triclinic Ba4Ti11O26 (P1, no. 1); r²SCAN + SOC; SOC-induced valence-band spin splitting: 3 meV; spin splitting Δ_CB: 0.00 meV
Ba2Ni5Ge4 (C2/m); r²SCAN; shear modulus G: 27.6 GPa; modulus of elasticity in tension: 73.2 GPa; Poisson's ratio (μ): 0.32; D_calc: 6.78 g/cm3; bulk modulus (K): 68.4 GPa; A^U: 3.1
orthorhombic PbInBr2Cl (Cmcm, no. 63); r²SCAN+rVV10; energy offset between the first and second valence bands: 0.39 eV
monoclinic Li2CoFeO4 (C2/c, no. 15); r²SCAN+U; Bader partial charge averaged over Li sites: 0.90 e; Bader partial charge averaged over Co sites: 1.69 e; Bader partial charge averaged over Fe sites: 1.87 e; Bader partial charge averaged over O sites: -1.34 e